Q: What does HSE06 give for NiAs-type MnTe (+2.4% isotropic strain within the (0001) plane)?
A: The largest single-site spin moment (m_max) is 4.413 μ_B.
In experiments on unstrained MnTe (NiAs type, P63/mmc), the ordered moment is 5 μB (for Mn).

Task: estimate the rev-vdW-DF2 result for NbWAl6 (space group P4/mmm) (12 GPa).
Answer: DOS within ~0.2 eV of EF 0.407 states/eV per atom

Task: estimate the PBE result for Pt4Zn3Ga3 (space group P2/m) (+1.6% isotropic strain within the (001) plane).
Answer: volume per atom 16.9 Å³/atom

Task: estimate the r2SCAN result for HfWN2 (space group P-6m2) (-2.4% isotropic strain within the (0001) plane).
Answer: DOS within ~0.2 eV of EF 0.163 states/eV per atom, avg. Fermi velocity vF 3.388 10⁵ m/s, strain-induced change in total energy 27.80 meV atom⁻¹ and average of the two in-plane principal stresses (tension taken as positive) -18.20 GPa

Task: estimate the HSE03 result for an ultrathin sheet of BiSbTe3 (remark: doubtful).
Answer: E_vac − E_VBM 5.48 eV

Q: What does PBE give for CdSnO3 (space group R32) (+3% isotropic strain within the (11-20) plane) (remark: doubtful: the gap is so narrow that the bands may be inverted)?
A: The conduction-band effective mass is 0.13 m_0.

Q: What does LDA give for ordered W0.25Mo0.75S2 (space group P-6m2) (-1% isotropic strain within the (0001) plane)?
A: The theoretical band gap Eg is 0.73 eV.

Q: What does r2SCAN+D3(BJ) give for Si5C3 (space group P-43m)?
A: The volume per atom is 12.4 Å³/atom.

Q: What does PET-OMat-S+D3(BJ) (machine-learned potential) give for InGaAlP3 (space group Cm)?
A: The volume per atom is 21.8 Å³/atom.

Task: estimate the EAM (force field) result for Pd3AuCu4 (space group Pmm2) (under uniaxial strain of -3% in the [001] direction).
Answer: volume per atom 13.6 Å³/atom

Q: What does PBEsol give for VTiC2 (space group P4/mmm)?
A: The DOS within ~0.2 eV of EF is 0.410 states/eV per atom, the avg. Fermi velocity vF is 4.447 10⁵ m/s, the isotropic shear modulus μ (Hill approximation) is 213.8 GPa, the Young's modulus (Voigt–Reuss–Hill average) is 515.6 GPa, the second-order elastic constant C11 is 565.9 GPa and the second-order elastic constant C12 is 181.0 GPa.

Q: What does vdW-DF give for ordered FeS0.75Te0.25 (space group P4mm) (+3% isotropic strain within the (001) plane) (remark: doubtful)?
A: The theoretical band gap Eg is 0.00 eV.